DFT results

1. ilmenite-type magnesium metastannate, (0001) slab, film thickness 4.7 Å: DFT-PBEsol conduction band minimum below the vacuum level 2.48 eV
2. Al2O3 (R-3), (11-20) surface, 4.8 Å film: DFT-PBE conduction band minimum below the vacuum level 3.41 eV; vs expt.: Al2O3 (phase not stated): electron affinity 1.92 eV
3. monoclinic AlGa$_{2}$B$_{3}$N$_{6}$ (Cm, no. 8), (010) slab, film thickness 8.6 Å: SCAN (remark: doubtful: the cells may differ in a second way, such as a distortion that only some of them made, so their differences needn't come from the stated change) conduction band minimum below the vacuum level 3.07 eV
4. zincblende aluminum monophosphide (F$\bar{4}$3m, no. 216), (110) slab, film thickness 13.5 Å: SCAN conduction band minimum below the vacuum level 4.55 eV
5. monoclinic ordered K$_{0.8}$Na$_{0.2}$Cl (C2/m, no. 12), (100) slab, film thickness 19.1 Å: PBE+D3(BJ) conduction band minimum below the vacuum level 1.08 eV
6. orthorhombic ordered Sn$_{0.5}$Si$_{0.5}$O$_{2}$ (C222$_{1}$, no. 20), (110) slab, film thickness 10.2 Å: PBE+D3 conduction band minimum below the vacuum level 6.11 eV
7. chalcopyrite CGSe, (110) slab, film thickness 5.9 Å: r2SCAN+D3(BJ) conduction band minimum below the vacuum level 4.71 eV; vs expt.: CuGaSe2 (I-42d): electron affinity 4 eV
8. zincblende aluminium antimonide, (110) slab, film thickness 17.4 Å: WC conduction band minimum below the vacuum level 4.27 eV; vs expt.: electron affinity 3.65 eV (single crystal, (110) face, photoelectric threshold minus gap)
9. tetragonal CaFe$_{2}$PAs (I4mm, no. 107), (100) slab, film thickness 3.9 Å: DFT (LDA) (remark: doubtful) conduction band minimum below the vacuum level 4.88 eV
10. diamond-cubic germanium (Fd$\bar{3}$m, no. 227), (001) slab, 10.1-Å-thick slab passivated with hydrogen: DFT-HSE06 conduction band minimum below the vacuum level 3.30 eV
11. zirconium(IV) oxide, thin (100)-oriented layer, ~7 Å thick: rev-vdW-DF2 conduction band minimum below the vacuum level 2.68 eV
12. Al2SeS (R3m), sheet, 1 layer: DFT (LDA) conduction band minimum below the vacuum level 4.08 eV
13. monoclinic Sn$_{2}$SiGe$_{3}$ (Cm, no. 8), (010) slab, 8.5-Å-thick slab passivated with hydrogen: DFT-PBE conduction band minimum below the vacuum level 3.67 eV
14. ordered Si$_{0.5}$Ge$_{0.5}$C, two-dimensional crystal: DFT (LDA) conduction band minimum below the vacuum level 2.70 eV
15. tungsten(IV) sulfide, two-dimensional crystal: DFT (LDA) conduction band minimum below the vacuum level 4.13 eV
16. BiSbSeTe2 (Pm), sheet, 2 layers: PBE+D3(BJ) (remark: doubtful) conduction band minimum below the vacuum level 4.35 eV
17. wolframite-type scandium orthotantalate, (010) slab, film thickness 11.4 Å: DFT-PBEsol conduction band minimum below the vacuum level 3.07 eV
18. BiScSTe$_{2}$, two-dimensional crystal: DFT-r2SCAN (remark: doubtful) conduction band minimum below the vacuum level 5.06 eV
19. Sc2InGaN4 (P21/m), (010) surface, 4.7 Å film: DFT-r2SCAN conduction band minimum below the vacuum level 4.04 eV
20. Ag3PS4 (Pmn21), (100) surface, 15.1 Å film: DFT-PBEsol conduction band minimum below the vacuum level 3.98 eV
21. monoclinic hafnium(IV) oxide, (001) slab, film thickness 5.2 Å: PW91 conduction band minimum below the vacuum level 2.67 eV; vs expt.: HfO2 (phase not stated): electron affinity 2.7 eV
22. As2Te3, sheet: HSE06@PBE conduction band minimum below the vacuum level 3.43 eV
23. trigonal In$_{2}$GaSbAs$_{2}$ (P3m1, no. 156), (11$\bar{2}$0) slab, film thickness 8.8 Å: HSEsol conduction band minimum below the vacuum level 3.92 eV
24. SiO2 (Pna21), (010) surface, 14.1 Å film: DFT-PBEsol conduction band minimum below the vacuum level 4.25 eV; vs expt.: SiO2 (phase not stated): electron affinity 0.9 eV
25. chalcopyrite copper indium selenide (I$\bar{4}$2d, no. 122), (110) slab, film thickness 8.3 Å: AM05 conduction band minimum below the vacuum level 4.21 eV; vs expt.: CuInSe2 (chalcopyrite, I-42d): electron affinity 4.6 eV (300 K)
26. hexagonal ordered ZnS$_{0.5}$Se$_{0.5}$ (P6$_{3}$mc, no. 186), (10$\bar{1}$0) slab, film thickness 6.7 Å: DFT-PBEsol conduction band minimum below the vacuum level 3.84 eV
27. cubic cesium calcium zinc bromide Cs$_{2}$CaZnBr$_{6}$ (Fm$\bar{3}$m, no. 225), (110) slab, film thickness 11.8 Å: DFT-PBE conduction band minimum below the vacuum level 3.63 eV
28. Sb4Se3Te3 (C2/m), (010) surface, 8.3 Å film: DFT-PBEsol conduction band minimum below the vacuum level 4.16 eV
29. rhombohedral SnBiSbTe$_{4}$ (R3m, no. 160), two-dimensional crystal, 2L: rVV10 (remark: doubtful) conduction band minimum below the vacuum level 4.57 eV
30. 2H-AuAlO2 (P63/mmc), (10-10) surface, 5.1 Å film: HSE06@PBE conduction band minimum below the vacuum level 4.02 eV
31. ScInN2 (R-3m), (11-20) surface, 8.2 Å film: DFT-HSE06 conduction band minimum below the vacuum level 3.39 eV
32. orthorhombic ordered Hf$_{0.5}$Zr$_{0.5}$O$_{2}$ (Pmmn, no. 59), (100) slab, film thickness 7.1 Å: DFT-r2SCAN conduction band minimum below the vacuum level 2.05 eV